DFT results

r2SCAN+rVV10 run on ternary skutterudite Ge3Ir2Se3 (No. 148) finished: crystallographic density Dx = 8.82 g/cm³, formation energy ΔEcp relative to the most competing phases = -76 meV atom⁻¹, cohesive energy of the solid = 4.95 eV atom⁻¹ [expt.: IrGe1.5Se1.5 (alloy, skutterudite-type): density = 8.89 g/cm³ (298 K, X-ray diffraction)]
r2SCAN+U run on V3Mn2F10 (No. 12) finished: crystallographic density Dx = 3.92 g/cm³, formation energy ΔEcp relative to the most competing phases = 22 meV atom⁻¹
r²SCAN run on CoThGe3 (No. 107) finished: crystallographic density Dx = 9.30 g/cm³, formation energy ΔEcp relative to the most competing phases = 13 meV atom⁻¹, cohesive energy of the solid = 4.96 eV atom⁻¹, DOS(EF) = 0.30 per eV per atom
r2SCAN+rVV10 run on Ag7Ba2 (No. 63) finished: crystallographic density Dx = 8.26 g/cm³, formation energy ΔEcp relative to the most competing phases = 50 meV atom⁻¹, cohesive energy of the solid = 3.08 eV atom⁻¹, DOS(EF) = 0.49 per eV per atom
r2SCAN+U run on Ni2La4O9 (No. 13) finished: crystallographic density Dx = 7.07 g/cm³, formation energy ΔEcp relative to the most competing phases = 87 meV atom⁻¹
r²SCAN run on Hf4C3 (No. 166), without spin polarization finished: crystallographic density Dx = 12.51 g/cm³, cohesive energy of the solid = 7.90 eV atom⁻¹, DOS(EF) = 0.373 per eV per atom
r²SCAN run on GaNi2O4 (No. 51) finished: crystallographic density Dx = 6.04 g/cm³, formation energy ΔEcp relative to the most competing phases = 23 meV atom⁻¹, cohesive energy of the solid = 4.83 eV atom⁻¹
r2SCAN+rVV10 run on chalcopyrite BeSiAs2 (No. 122) finished: crystallographic density Dx = 4.13 g/cm³, formation energy ΔEcp relative to the most competing phases = -118 meV atom⁻¹, cohesive energy of the solid = 4.00 eV atom⁻¹
rev-vdW-DF2 run on Hf2Se (P-3m1) finished: crystallographic density Dx = 11.61 g/cm³, formation energy ΔEcp relative to the most competing phases = 69 meV atom⁻¹, DOS(EF) = 0.32 per eV per atom
r²SCAN run on NbCuGa2 (P4/mmm) finished: crystallographic density Dx = 8.38 g/cm³, formation energy ΔEcp relative to the most competing phases = 14 meV atom⁻¹, cohesive energy of the solid = 4.32 eV atom⁻¹, DOS(EF) = 0.20 per eV per atom
r²SCAN run on Be2AcSmO5 (No. 9) finished: crystallographic density Dx = 7.62 g/cm³, formation energy ΔEcp relative to the most competing phases = 34 meV atom⁻¹
r2SCAN+rVV10 run on Te4S (No. 5) finished: crystallographic density Dx = 5.65 g/cm³, formation energy ΔEcp relative to the most competing phases = 15 meV atom⁻¹, cohesive energy of the solid = 2.60 eV atom⁻¹
r2SCAN+rVV10 run on Ga2GeTe4 (No. 79) finished: crystallographic density Dx = 5.68 g/cm³, formation energy ΔEcp relative to the most competing phases = 95 meV atom⁻¹, cohesive energy of the solid = 3.08 eV atom⁻¹
r²SCAN run on Mn3MgLi2GeAs2 (No. 67) finished: crystallographic density Dx = 4.50 g/cm³, formation energy ΔEcp relative to the most competing phases = 39 meV atom⁻¹, cohesive energy of the solid = 3.24 eV atom⁻¹
r²SCAN run on Sc2Mg12N3 (R-3m) finished: crystallographic density Dx = 2.22 g/cm³, formation energy ΔEcp relative to the most competing phases = 28 meV atom⁻¹, cohesive energy of the solid = 3.15 eV atom⁻¹, DOS(EF) = 0.24 per eV per atom
r2SCAN+rVV10 run on ordered PtGe0.75Si0.25Te (No. 146) finished: crystallographic density Dx = 10.46 g/cm³, formation energy ΔEcp relative to the most competing phases = 34 meV atom⁻¹, cohesive energy of the solid = 4.79 eV atom⁻¹
r²SCAN run on CuGe (No. 194) finished: crystallographic density Dx = 7.41 g/cm³, cohesive energy of the solid = 3.77 eV atom⁻¹, DOS(EF) = 0.325 per eV per atom
r²SCAN run on Zr2N2Te (No. 164) finished: crystallographic density Dx = 6.69 g/cm³, formation energy ΔEcp relative to the most competing phases = -59 meV atom⁻¹, cohesive energy of the solid = 6.28 eV atom⁻¹, DOS(EF) = 0.11 per eV per atom
r2SCAN+rVV10 run on YInTe2 (R-3m) finished: crystallographic density Dx = 5.73 g/cm³, formation energy ΔEcp relative to the most competing phases = 19 meV atom⁻¹, cohesive energy of the solid = 4.14 eV atom⁻¹
r²SCAN run on NbTi2 (No. 191) finished: crystallographic density Dx = 5.87 g/cm³, formation energy ΔEcp relative to the most competing phases = 76 meV atom⁻¹, cohesive energy of the solid = 5.19 eV atom⁻¹, DOS(EF) = 0.77 per eV per atom
r²SCAN run on RuY3O6 (No. 148) finished: crystallographic density Dx = 5.92 g/cm³, cohesive energy of the solid = 6.71 eV atom⁻¹
r²SCAN run on NbInO3 (No. 227) finished: crystallographic density Dx = 5.74 g/cm³, formation energy ΔEcp relative to the most competing phases = 69 meV atom⁻¹, cohesive energy of the solid = 5.75 eV atom⁻¹, DOS(EF) = 0.05 per eV per atom
r²SCAN run on Mg2Zn (Pnnm) finished: crystallographic density Dx = 3.26 g/cm³, formation energy ΔEcp relative to the most competing phases = 86 meV atom⁻¹, cohesive energy of the solid = 1.63 eV atom⁻¹, DOS(EF) = 0.34 per eV per atom
r²SCAN run on half-Heusler CoHfSb finished: crystallographic density Dx = 10.89 g/cm³, formation energy ΔEcp relative to the most competing phases = -258 meV atom⁻¹, cohesive energy of the solid = 5.24 eV atom⁻¹
r²SCAN run on Ga2CdLi4 (No. 166) finished: crystallographic density Dx = 4.21 g/cm³, cohesive energy of the solid = 2.16 eV atom⁻¹, DOS(EF) = 0.167 per eV per atom
r²SCAN run on Nb2TaHf (No. 225) finished: crystallographic density Dx = 11.99 g/cm³, formation energy ΔEcp relative to the most competing phases = 87 meV atom⁻¹, cohesive energy of the solid = 6.71 eV atom⁻¹, DOS(EF) = 1.67 per eV per atom
r²SCAN run on Al3Ni2Ge (No. 62) finished: crystallographic density Dx = 5.09 g/cm³, formation energy ΔEcp relative to the most competing phases = 92 meV atom⁻¹, cohesive energy of the solid = 4.43 eV atom⁻¹, DOS(EF) = 0.36 per eV per atom
r²SCAN run on Co2Ca3O7 (No. 36) finished: crystallographic density Dx = 4.49 g/cm³, formation energy ΔEcp relative to the most competing phases = 45 meV atom⁻¹, cohesive energy of the solid = 5.15 eV atom⁻¹
r²SCAN run on Fe2GeS4 (No. 111) finished: crystallographic density Dx = 3.62 g/cm³, formation energy ΔEcp relative to the most competing phases = -7 meV atom⁻¹, cohesive energy of the solid = 4.07 eV atom⁻¹
r²SCAN run on InBa3P3 (No. 62) finished: crystallographic density Dx = 4.62 g/cm³, formation energy ΔEcp relative to the most competing phases = -32 meV atom⁻¹, cohesive energy of the solid = 3.82 eV atom⁻¹
r2SCAN+rVV10 run on ordered Mg0.25Zn0.75S (No. 215) finished: crystallographic density Dx = 3.60 g/cm³, formation energy ΔEcp relative to the most competing phases = 27 meV atom⁻¹, cohesive energy of the solid = 3.52 eV atom⁻¹
r2SCAN+U run on perovskite MoCaO3 finished: crystallographic density Dx = 5.10 g/cm³, formation energy ΔEcp relative to the most competing phases = 6 meV atom⁻¹ [expt.: density = 5.171 g/cm³ (perovskite type, X-ray cell volume)]